MgCd3Hg2S6 (P3m1, no. 156), +0.8% uniaxial strain along [11-20] by SevenNet-l3i5+D3(BJ) (machine-learned potential) (remark: without LO-TO splitting) => highest-frequency Γ mode without LO–TO splitting 343 1/cm